First-principles data

r2SCAN gives an interfacial O vacancy in the SiO₂/Si(001) model 3 (5.7 Å into the amorphous SiO2 from interface 1, total charge 0, reaction: Si-Si + a free H atom → Si• + H-Si, or a bridge of H) (remark: one path at one site in one model; not checked against measurements) a transition-state energy referenced to the bare neutral site and an isolated H atom of -0.09 eV and a final-state energy vs. neutral site plus a gas-phase H atom of -1.85 eV.